| Compound | Symmetry | Method | Result |
|---|---|---|---|
| tin(II) fluoride | P-3m1, No. 164 | r2SCAN+rVV10 | minimum Sn–F interatomic distance 2.08 Å |
| LaZn$_{6}$ | Pnma, No. 62 | DFT-r2SCAN | V$_{zz}$(La) -3.88 ×10²¹ V/m²; quadrupole asymmetry parameter for lanthanum 0.15; La quadrupolar coupling constant C$_{Q}$ (absolute value) 19.3 MHz; highest ν$_{NQR}$(La) 4.13 MHz |